Calculated properties

r2SCAN molecular dynamics run on Si0.5Ge0.5(100)-(2×1), with one H on each dimer atom, then modified (added HCl: 2.4 per nm²), recoil ejection of GeH2 from the surface, kick along the outward normal to the group GeH2 as a whole, which has 2 Ge-Si bonds to the surface and whose Ge lies 3.18 Å below the highest atom, 1.22 nm² cell at 0 K (remark: not checked against measurements) finished: estimated kinetic energy of outward center-of-mass motion of escaped GeH2 for a recoil of 6.415 eV = 0.15 eV, estimated kinetic energy of outward center-of-mass motion of escaped GeH2 for a recoil of 6.768 eV = 0.42 eV
r2SCAN run on amorphous form of Ga2O3, Ga atom (bonded to 4 O; 3.87 Å from the defect) at interstitial H (charge +1; as a hydroxyl; nearest metals Ga at 2.3 Å, Ga at 2.6 Å, Ga at 2.7 Å, Ga at 2.7 Å and Ga at 2.9 Å) (remark: not checked against measurements; a learned potential made the glass; without the cell's charged background, about 0.2 eV higher per unit of positive charge; with the core hole its sign may differ) finished: Ga 1s binding energy shift in the initial-state approximation, relative to the Ga mean in the pristine film = 0.23 eV, Ga 1s binding energy shift without final-state effects, relative to the same atom in the absence of the defect = 0.06 eV
rev-vdW-DF2 run on EtCp adsorbed on Al/Ru-terminated RuAl(110) (remark: this method missed its lab check) finished: formation energy with CH4(g) and H2(g) as reference states = 5.19 eV
r2SCAN+rVV10 run on (101) surface of α-cristobalite SiO2 with 4.9 Q³ silanols/nm², loss peak (mostly the O-H stretch of hydrogen-bonded OH bonded to Si; the higher in wavenumber of 2 such) in the infrared difference spectrum (after less before, reacting groups only, field normal to the surface, 20 cm-1 line width) of the step Hf-O-H* + GaMe3 → Hf-O-GaMe2* + CH4 (earlier: HfCl4 binds at O-H and loses Cl as HCl, then H2O replaces the grafted group's Cl with OH, releasing HCl (three times)), 1.6 nm² cell (remark: not checked against measurements; the product may have lower forms) finished: integrated IR intensity of a single line as high as the loss peak, per cell = 380 km/mol
r2SCAN ΔSCF on r2SCAN+rVV10 geometries run on hydroxylated α-Al2O3(0001) (15.3 bridging OH/nm²), Br atom (bonded to Ga; accepting 2 H bonds from O; one of 3 alike) of intact adsorbed GaBr3, coverage 0.73 per nm² (remark: its lab check passed, but had no case like this) finished: EB(Br 3d5/2) (adsorbate-free surface E_vac = 0, calibrated to one experimental line) = 73.92 eV
HSE06 on r2SCAN+rVV10 geometries run on free-standing (011) slab of polar orthorhombic (Pca21) Hf0.5Zr0.5O2 with 8 cation layers, polar axis c, Hf and Zr in alternate planes, with 1 × (OH⁻ added on the positive face and H⁺ added on the negative face) per 37 Å² cell (remark: not checked against measurements; the bare film is only metastable; sensitive to the arrangement of H) finished: ionization energy shift with respect to the bare film (referenced to the bulk band edge, average of both faces) = 0.57 eV
transition-state theory on HSE06-D3(BJ)//r2SCAN+rVV10 run on otherwise H-terminated 3C-SiC(001)-(2×1) surface, reaction H(g) + SiH2Cl* → SiH2* + HCl(g) (abstraction by a radical) at a surface Si atom, a neighbouring Si bears H, 1.52 nm² cell (remark: r2SCAN+rVV10 missed its lab check on barriers) finished: common logarithm of the barrier-crossing frequency per free site, in s⁻¹, from the gas at 1 Torr and 1100 °C = 3.9, common logarithm of the barrier-crossing frequency per free site, in s⁻¹, from the gas at 1 Torr and 1350 °C = 4.2, common logarithm of the barrier-crossing frequency per free site, in s⁻¹, from the gas at 1 Torr and 1600 °C = 4.4
RPBE//rev-vdW-DF2 run on the reaction ZrF4* + AlCl3* → AlCl3F* + ZrF3* on Al-terminated D023-ZrAl3(110) (remark: this method puts whole depositions too far uphill) finished: surface reaction energy ΔE, each adsorbate in its own cell = 0.82 eV
r2SCAN run on wurtzite ZnO (P63mc), Ag on Zn's site next to a vacancy of Zn, net spin 1 μB at charge 0 and 0 μB at charge -1 (remark: depends on the cell's size; such values missed their lab check) finished: luminescence band width at 0 K for capture of an electron by the defect with charge 0 = 0.29 eV
r2SCAN + Kubo-Greenwood on PBEsol geometries run on Co2Si (Pnma), random distribution of cobalt vacancies, 3.1 per 100 lattice sites, or 5% of the Co sites, begun with parallel moments, atoms at rest, averaged over directions, two spin channels in parallel (remark: the extrapolation to zero broadening is over 20% unsure; may be somewhat high, as the method gives the perfect crystal a resistivity too; spin mixing could raise it; unreliable and perhaps mostly an artifact, as the method gives even the perfect crystal a sizable resistivity; the host has few or slow carriers, so it may be off severalfold; functionals differ widely on it; any ferromagnetism of this host is weak, and may not be real; this functional tends to overestimate metals' moments) finished: residual resistivity ρ0 = 73.7 uOhm cm, residual electrical resistivity normalized by defect concentration = 24 μΩ cm per % of sites
LAK on r2SCAN geometries run on amorphous Ga-Zn mixed oxide with a molar Ga-to-Zn ratio of 1:5, Ga atom (neighbours O at 1.82, 1.83 and 1.85 Å; nearest metal Zn at 2.68 Å; 2.71 Å from the defect) at an O vacancy holding one H (charge 0; as H on metal; the missing O was bonded to 1 Ga and 2 Zn; nearest metals Zn at 1.8 Å, Zn at 2.1 Å, Zn at 2.7 Å, Ga at 2.7 Å and Zn at 2.8 Å) (remark: not checked against measurements; a learned potential made the glass; the isotropic part lacks core polarization; this form is never the stable one in HSE06) finished: ⁶⁹Ga Fermi-contact hyperfine constant = 812 MHz, smallest-magnitude ⁶⁹Ga A-tensor principal value = 757 MHz, intermediate-magnitude ⁶⁹Ga A-tensor principal component = 766 MHz, largest-magnitude principal value of the ⁶⁹Ga hyperfine tensor = 914 MHz
HSE06 on r2SCAN geometries run on amorphous In-Ga mixed oxide with a molar In-to-Ga ratio of 3:1, Ga atom (bonded to 4 O at 1.82 to 1.90 Å), defect-free, quenched sample 5 (remark: such values missed their lab check; a learned potential made the glass) finished: ⁷¹Ga NMR quadrupolar coupling parameter C_Q = -10.4 MHz
PBEsol run on hydroxylated (-111)-oriented monoclinic HfO2 surface with 2.3 × 10¹⁴ terminal and 2.3 × 10¹⁴ bridging OH per cm², band of the C-C stretch of CH bonded to two C and Hf (the lower in wavenumber of 2 such; 2 modes per cell) at the reacting site after the step O-H* + HfCp2Cl2 → O-Hf(C5H5)2Cl* + HCl, 1.3 nm² cell (remark: such values missed their lab check in r2SCAN+rVV10; the product may have lower forms) finished: harmonic band position averaged over modes with intensities as weights = 1137 cm⁻¹
B3LYP-D4/C-PCM run on second saddle point for aqueous scission of the Si-N bond in Si(NHSiH3)(NH2)2-NHSiH3 by HF2⁻ in the presence of NH4⁺ (silicon nitride cluster model), 3 further explicit waters, etchant at 1 mol/L, its parts already together, associative path; at this point: H transfer finished: Si–N distance to the leaving group = 1.732 angstrom, abs(ν_imag) = 1094 cm⁻¹
r2SCAN run on RuO2(001) surface (P4_2/mnm), rutile-type structure, 15.5 Å slab, relaxed in the 1×1 cell, cut between atomic planes 1.55 Å apart, with Ru and O outermost on both sides, for the Ru atom 0.07 Å below the outermost atom finished: outward displacement from the ideal bulk position = -0.15 angstrom, in-plane displacement from the bulk position = 0.00 angstrom, q_Bader = 1.66 e, shortest Ru-O interatomic distance = 1.826 angstrom
optB88-vdW//rev-vdW-DF2 run on the reaction HfCpCl3(g) + 5/9 Si3H8(g) → HfSi(s) + 5/9 CpH(g) + 2/3 SiCl2(g) + 10/9 C2H4(g) + 5/3 HCl(g) (remark: this method missed its lab check, putting depositions too far uphill) finished: reaction energy (electronic) = 3.80 eV, Gibbs reaction energy at 200 °C, all gases at 1 bar each = 2.33 eV, Gibbs reaction energy at 300 °C, all gases at 1 bar each = 2.02 eV, Gibbs reaction energy at 400 °C, all gases at 1 bar each = 1.71 eV